Q: What does HSE06 give for a peroxide defect formed by hole self-trapping (charge state +2) in low-density a-InGaZnO4 (4.75 g/cm³) (on atoms within a few Å of an O site at the VBM, initially bonded to Zn (1.85 Å), Zn (1.91 Å) and In (2.08 Å)) (remark: a learned potential made the glass; not checked against measurements, and a related check on crystals missed; a single hole may be bound too weakly; one site in one model; includes a lasting rearrangement of the glass)?
A: The effective electron correlation energy (U) is -0.27 eV.